Calculated properties

DFT-r2SCAN gives Fe7Ni3 (C2/m) an energy of formation of -0.04 eV/atom.
r2SCAN+D4 predicts that TaSe (R-3m) has a bulk modulus of 53 GPa.
DFT-r2SCAN predicts that Sr2SiS4 (P2_1/m) has a net moment of 0.00 μB/atom.
r2SCAN with independent particles and HSE06's gap, at 589 nm predicts that ferroelectric LiTaO3 (R3c) (gap: HSE06, wavelength: 589, thickness: 500) has a refractive index at 589 nm, if that lies below the direct gap of 2.12 and a birefringence at 589 nm, if that lies below the direct gap of 0.023.
Meep, on r2SCAN gives Mg2ZrCu (I4/mmm) a contrast of the mask's dense lines of 92.3 % and a mask's difference in best focus between two pitches of 15.4 nm.
DFT-r2SCAN predicts that B2 TiBe has a theoretical band gap of 0.00 eV.
DFT-r2SCAN predicts that Pd5Se8 (F-43m) has a net moment of 0.00 μB/atom.
DFT-r2SCAN gives the (10-10) surface of STAS (Sr3Al3TaSi2O14) an ionization energy of 6.03 eV.